Relaxed structures from a DFT study of the step SiMe3Cl → SiMe3* + Cl* on bare α-Al2O3(0001)

They can include metastable forms, forms that only their symmetry keeps from distorting, and reference structures, such as a clean host or a free molecule. Many lattices were held, and may come from another functional. Learned potentials proposed many of the starting structures, and made any amorphous part.

A slab (56 Al, 3 C, 1 Cl, 9 H, 84 O and 1 Si atoms), relaxed in r2SCAN+rVV10 with the first 35 atoms held:
154
Lattice="12.5758 0 0 -6.2879 10.891 0 0 0 20" pbc="T T F"
Al 0.001 0 4.75
Al 8.085 1.556 4.75
Al 3.594 3.112 4.75
Al -0.897 4.668 4.75
Al 7.187 6.224 4.75
Al 2.696 7.78 4.75
Al -1.796 9.335 4.75
O 11.002 0.59 4.887
O 1.299 1.069 4.887
O 3.871 1.453 4.887
O 6.511 2.146 4.887
O 9.383 2.625 4.887
O -0.621 3.009 4.887
O 2.019 3.702 4.887
O 4.892 4.181 4.887
O 7.464 4.565 4.887
O -2.472 5.258 4.887
O 0.401 5.737 4.887
O 2.972 6.121 4.887
O 5.612 6.814 4.887
O -4.091 7.293 4.887
O -1.519 7.677 4.887
O 1.121 8.369 4.887
O 3.994 8.848 4.887
O 6.565 9.233 4.887
O -3.37 9.925 4.887
O -0.498 10.404 4.887
O 2.074 10.788 4.887
Al 5.39 1.038 5.752
Al 0.899 2.594 5.752
Al 8.984 4.149 5.752
Al 4.492 5.705 5.752
Al 0.001 7.261 5.752
Al -4.49 8.817 5.752
Al 3.594 10.373 5.752
Al 2.7 0.52 6.03
Al 10.787 2.081 6.029
Al 6.284 3.636 6.033
Al 1.796 5.184 6.033
Al -2.696 6.741 6.035
Al 5.393 8.291 6.034
Al 0.891 9.851 6.031
O 4.287 0.059 7.029
O 9.581 0.931 7.037
O -0.233 1.592 7.04
O 2.297 2.109 7.027
O 5.108 2.484 7.03
O 7.869 3.185 7.03
O 10.372 3.667 7.024
O 0.609 4.041 7.012
O 3.385 4.741 7.023
O 5.888 5.236 7.027
O 8.691 5.602 7.029
O -1.114 6.288 7.021
O 1.397 6.784 7.025
O 4.198 7.18 7.047
O 6.97 7.842 7.03
O -3.09 8.334 7.034
O -0.288 8.712 7.028
O 2.481 9.401 7.041
O 4.996 9.913 7.042
O -4.76 10.257 7.015
O 6.814 0.551 7.051
Al 8.08 1.597 7.914
Al 3.594 3.118 7.928
Al -0.898 4.67 7.909
Al 7.181 6.221 7.931
Al 2.666 7.764 7.947
Al -1.799 9.329 7.932
Al -6.227 10.864 7.92
Al 3.59 10.374 8.234
Al 5.379 1.025 8.341
Al 4.486 5.711 8.344
Al -0.013 7.255 8.338
Al -4.484 8.801 8.345
Al 0.91 2.594 8.359
Al 8.986 4.163 8.355
O -0.627 3.233 9.149
O 1.065 0.942 9.198
O 3.876 1.651 9.222
O 6.702 2.025 9.205
O 9.195 2.495 9.241
O 2.216 3.605 9.178
O 4.711 4.088 9.221
O 7.461 4.769 9.222
O -2.292 5.156 9.204
O 0.213 5.642 9.212
O 2.978 6.352 9.231
O 5.785 6.707 9.232
O 8.297 7.183 9.232
O -1.519 7.879 9.231
O 1.284 8.25 9.221
O 6.571 9.445 9.207
O -3.204 9.812 9.229
O -0.682 10.293 9.228
O 3.803 8.839 9.283
O 8.47 0.069 9.358
O 11.018 0.456 9.359
Al 2.658 0.538 10.244
Al 10.861 2.158 10.161
Al 6.269 3.641 10.224
Al 1.772 5.146 10.237
Al -2.699 6.718 10.231
Al 5.419 8.297 10.264
Al 0.863 9.812 10.275
Al 8.03 1.579 10.497
Al 3.54 3.098 10.509
Al -0.879 4.659 10.488
Al 7.192 6.208 10.514
Al -1.822 9.326 10.508
Al 0.004 0.031 10.564
Al 2.668 7.752 10.556
Al 3.586 10.333 10.806
O 6.904 0.456 11.319
O -0.401 1.587 11.325
O 2.397 2.01 11.316
O 10.523 3.551 11.286
O 0.617 4.191 11.302
O 2.291 9.31 11.345
O 5.143 9.788 11.325
O 5.093 2.698 11.357
O 7.683 3.082 11.376
O 3.184 4.634 11.362
O 6.065 5.108 11.381
O 8.704 5.778 11.385
O -1.313 6.163 11.378
O 1.548 6.646 11.388
O 4.216 7.348 11.367
O 6.799 7.734 11.387
O -2.927 8.207 11.376
O -0.307 8.896 11.398
O -4.776 10.467 11.393
O -2.228 10.844 11.379
Al 5.335 1.039 11.539
Al 4.485 5.69 11.532
O 9.508 1.067 11.589
Al -0.023 7.235 11.56
Al -4.491 8.814 11.558
Al 8.985 4.137 11.692
Al 0.889 2.605 11.982
Si 9.476 1.212 13.308
H 1.258 10.572 13.632
H 11.802 0.425 13.666
H -1.964 3.478 13.707
H 8.79 3.676 13.685
H 7.048 1.382 13.843
H 4.335 10.003 13.828
C 9.651 3.002 13.906
C 10.811 0.169 14.037
C 7.848 0.655 14.02
Cl 0.863 2.656 14.125
H 9.552 2.935 14.997
H 10.803 0.314 15.123
H 7.984 0.577 15.106

A slab (56 Al, 3 C, 1 Cl, 9 H, 84 O and 1 Si atoms), relaxed in rev-vdW-DF2 with the first 35 atoms held:
154
Lattice="12.5758 0 0 -6.2879 10.891 0 0 0 20" pbc="T T F"
Al 0.001 0 4.75
Al 8.085 1.556 4.75
Al 3.594 3.112 4.75
Al -0.897 4.668 4.75
Al 7.187 6.224 4.75
Al 2.696 7.78 4.75
Al -1.796 9.335 4.75
O 11.002 0.59 4.887
O 1.299 1.069 4.887
O 3.871 1.453 4.887
O 6.511 2.146 4.887
O 9.383 2.625 4.887
O -0.621 3.009 4.887
O 2.019 3.702 4.887
O 4.892 4.181 4.887
O 7.464 4.565 4.887
O -2.472 5.258 4.887
O 0.401 5.737 4.887
O 2.972 6.121 4.887
O 5.612 6.814 4.887
O -4.091 7.293 4.887
O -1.519 7.677 4.887
O 1.121 8.369 4.887
O 3.994 8.848 4.887
O 6.565 9.233 4.887
O -3.37 9.925 4.887
O -0.498 10.404 4.887
O 2.074 10.788 4.887
Al 5.39 1.038 5.752
Al 0.899 2.594 5.752
Al 8.984 4.149 5.752
Al 4.492 5.705 5.752
Al 0.001 7.261 5.752
Al -4.49 8.817 5.752
Al 3.594 10.373 5.752
Al 2.7 0.52 6.053
Al 10.787 2.08 6.051
Al 6.284 3.636 6.056
Al 1.796 5.184 6.056
Al -2.696 6.742 6.058
Al 5.394 8.291 6.057
Al 0.891 9.851 6.053
O 4.285 0.06 7.05
O 2.298 2.107 7.048
O 10.372 3.665 7.047
O 0.61 4.042 7.033
O 3.382 4.741 7.044
O 5.889 5.234 7.049
O -1.117 6.289 7.043
O 1.398 6.782 7.046
O -0.286 8.714 7.05
O -4.758 10.259 7.036
O 6.814 0.549 7.074
O 9.584 0.934 7.06
O -0.235 1.593 7.063
O 5.11 2.486 7.051
O 7.867 3.186 7.052
O 8.693 5.603 7.051
O 4.2 7.181 7.07
O 6.968 7.843 7.051
O -3.09 8.332 7.055
O 2.478 9.401 7.062
O 4.997 9.91 7.063
Al 8.08 1.596 7.945
Al -0.898 4.67 7.938
Al 3.594 3.118 7.955
Al 7.182 6.222 7.959
Al 2.667 7.764 7.976
Al -1.798 9.33 7.96
Al -6.229 10.865 7.95
Al 3.591 10.373 8.268
Al 5.38 1.026 8.377
Al 0.91 2.594 8.392
Al 8.986 4.163 8.39
Al 4.486 5.711 8.38
Al -0.012 7.255 8.374
Al -4.484 8.803 8.381
O 1.068 0.943 9.24
O 6.701 2.029 9.249
O -0.63 3.231 9.192
O 2.215 3.608 9.219
O -2.292 5.158 9.249
O 6.569 9.445 9.249
O 3.874 1.649 9.263
O 9.198 2.497 9.288
O 4.713 4.085 9.263
O 7.46 4.767 9.266
O 0.216 5.641 9.254
O 2.974 6.349 9.274
O 5.786 6.711 9.275
O 8.3 7.183 9.275
O -1.522 7.878 9.274
O 1.284 8.253 9.263
O 3.806 8.835 9.325
O -3.203 9.817 9.271
O -0.678 10.292 9.27
O 8.467 0.068 9.402
O 11.021 0.457 9.403
Al 10.86 2.157 10.221
Al 2.66 0.539 10.291
Al 6.268 3.64 10.274
Al 1.772 5.146 10.285
Al -2.699 6.72 10.28
Al 5.42 8.297 10.311
Al 0.863 9.813 10.324
Al -0.878 4.659 10.543
Al 0.008 0.031 10.62
Al 8.033 1.583 10.554
Al 3.54 3.099 10.561
Al 7.191 6.21 10.566
Al 2.667 7.75 10.61
Al -1.821 9.327 10.561
Al 3.587 10.334 10.869
O 6.91 0.455 11.391
O -0.403 1.585 11.399
O 2.401 2.008 11.382
O 5.093 2.705 11.428
O -2.05 3.55 11.361
O 0.619 4.194 11.369
O 3.18 4.632 11.433
O 4.216 7.353 11.438
O -2.921 8.205 11.447
O 2.287 9.309 11.415
O 5.148 9.785 11.395
O 7.678 3.082 11.45
O 6.07 5.106 11.452
O 8.703 5.79 11.455
O -1.318 6.16 11.451
O 1.552 6.642 11.462
O 6.793 7.732 11.459
O -0.307 8.902 11.47
O -4.773 10.472 11.465
O -2.232 10.842 11.45
Al 5.335 1.04 11.632
Al 4.485 5.691 11.628
O 9.514 1.071 11.661
Al -0.024 7.235 11.655
Al -4.491 8.812 11.651
Al 8.983 4.143 11.768
Al 0.893 2.606 12.066
Si 9.479 1.2 13.401
H 1.248 10.549 13.715
H 11.822 0.425 13.791
H -1.941 3.468 13.803
H 8.802 3.678 13.782
H 7.035 1.372 13.939
H 4.358 9.972 13.895
C 9.665 2.995 14.008
C 10.819 0.143 14.135
C 7.839 0.637 14.113
Cl 0.884 2.678 14.222
H 9.567 2.929 15.109
H 10.782 0.265 15.232
H 7.976 0.551 15.206

A slab (56 Al, 3 C, 1 Cl, 9 H, 84 O and 1 Si atoms), relaxed in PBEsol with the first 35 atoms held:
154
Lattice="12.5758 0 0 -6.2879 10.891 0 0 0 20" pbc="T T F"
Al 0.001 0 4.75
Al 8.085 1.556 4.75
Al 3.594 3.112 4.75
Al -0.897 4.668 4.75
Al 7.187 6.224 4.75
Al 2.696 7.78 4.75
Al -1.796 9.335 4.75
O 11.002 0.59 4.887
O 1.299 1.069 4.887
O 3.871 1.453 4.887
O 6.511 2.146 4.887
O 9.383 2.625 4.887
O -0.621 3.009 4.887
O 2.019 3.702 4.887
O 4.892 4.181 4.887
O 7.464 4.565 4.887
O -2.472 5.258 4.887
O 0.401 5.737 4.887
O 2.972 6.121 4.887
O 5.612 6.814 4.887
O -4.091 7.293 4.887
O -1.519 7.677 4.887
O 1.121 8.369 4.887
O 3.994 8.848 4.887
O 6.565 9.233 4.887
O -3.37 9.925 4.887
O -0.498 10.404 4.887
O 2.074 10.788 4.887
Al 5.39 1.038 5.752
Al 0.899 2.594 5.752
Al 8.984 4.149 5.752
Al 4.492 5.705 5.752
Al 0.001 7.261 5.752
Al -4.49 8.817 5.752
Al 3.594 10.373 5.752
Al 2.7 0.521 6.044
Al 10.787 2.08 6.043
Al 6.285 3.636 6.046
Al 1.796 5.184 6.046
Al -2.696 6.741 6.048
Al 5.394 8.291 6.048
Al 0.891 9.851 6.044
O 4.284 0.06 7.04
O 9.585 0.932 7.048
O 2.298 2.106 7.038
O 5.109 2.485 7.042
O 7.867 3.186 7.042
O 10.371 3.664 7.036
O 0.611 4.042 7.024
O 3.383 4.742 7.033
O 5.888 5.234 7.037
O 8.693 5.603 7.041
O -1.115 6.29 7.032
O 1.398 6.783 7.037
O 6.968 7.843 7.043
O -3.09 8.332 7.046
O -0.286 8.714 7.04
O -4.759 10.256 7.027
O 6.812 0.55 7.063
O -0.234 1.594 7.053
O 4.2 7.18 7.057
O 2.479 9.402 7.052
O 4.997 9.91 7.053
Al 8.082 1.595 7.93
Al 3.592 3.119 7.943
Al -0.899 4.67 7.923
Al 7.182 6.219 7.946
Al -1.799 9.33 7.947
Al -6.23 10.867 7.937
Al 2.671 7.766 7.963
Al 3.591 10.373 8.256
Al 5.38 1.027 8.355
Al 0.909 2.594 8.379
Al 8.986 4.162 8.376
Al 4.487 5.711 8.358
Al -0.011 7.255 8.354
Al -4.486 8.801 8.361
O 1.067 0.942 9.22
O 6.699 2.028 9.229
O -0.63 3.233 9.171
O 2.218 3.606 9.198
O 4.711 4.091 9.246
O 7.46 4.769 9.242
O -2.29 5.157 9.224
O 0.216 5.645 9.236
O 1.284 8.252 9.246
O 6.571 9.443 9.234
O 3.878 1.648 9.25
O 9.197 2.495 9.265
O 2.98 6.349 9.255
O 5.783 6.706 9.257
O 8.298 7.184 9.258
O -1.516 7.877 9.255
O 3.804 8.834 9.301
O -3.206 9.811 9.254
O -0.682 10.297 9.252
O 8.468 0.071 9.379
O 11.022 0.456 9.385
Al 10.859 2.156 10.2
Al 2.655 0.538 10.275
Al 6.27 3.643 10.254
Al 1.773 5.147 10.266
Al -2.698 6.713 10.262
Al 5.417 8.298 10.292
Al 0.866 9.816 10.303
Al 8.034 1.585 10.527
Al 3.537 3.1 10.54
Al -0.879 4.657 10.515
Al 7.194 6.206 10.545
Al -1.821 9.325 10.539
Al 0.005 0.033 10.598
Al 2.669 7.756 10.585
Al 3.587 10.341 10.854
O -2.046 3.549 11.33
O 0.619 4.196 11.338
O 6.914 0.454 11.36
O -0.403 1.588 11.368
O 2.399 2.007 11.357
O 5.093 2.711 11.397
O 7.675 3.083 11.416
O 3.174 4.631 11.404
O 6.074 5.103 11.423
O 8.706 5.783 11.428
O -1.321 6.156 11.419
O 1.558 6.642 11.427
O 4.217 7.361 11.407
O 6.789 7.729 11.427
O -2.916 8.197 11.416
O -0.304 8.907 11.437
O 2.288 9.313 11.387
O 5.147 9.786 11.373
O -4.774 10.476 11.434
O -2.24 10.838 11.419
Al 5.331 1.04 11.524
Al 4.486 5.692 11.52
Al -4.489 8.812 11.55
O 9.511 1.083 11.631
Al -0.023 7.235 11.551
Al 8.986 4.135 11.743
Al 0.89 2.609 12.031
Si 9.448 1.252 13.365
H -2.044 3.567 13.728
H 8.675 3.71 13.737
H 1.257 10.565 13.665
H 4.491 10.11 13.777
H 11.81 0.68 13.895
H 7.004 1.375 13.879
C 9.573 3.063 13.933
C 10.816 0.266 14.123
C 7.823 0.66 14.064
Cl 0.872 2.695 14.176
H 9.494 2.997 15.037
H 10.677 0.28 15.219
H 7.957 0.579 15.159
